PBE run on InGa₂AlSb₄ (space group No. 160), -1% biaxial strain in the (11-20) plane finished: cell parameter a = 4.449 Å, length of lattice vector c = 43.40 Å, mass density = 5.102 g/cc, average distance from each atom to its closest neighbor = 2.695 Å, minimum first-shell coordination distance d_min of Al = 2.684 Å, d_max from Al to its first coordination shell = 2.718 Å
AM05 run on Zn₂NCl (space group No. 156) (remark: doubtful: the gap is so narrow that the bands may be inverted) finished: harmonic average of the effective mass of holes over crystal directions = 0.171 m_e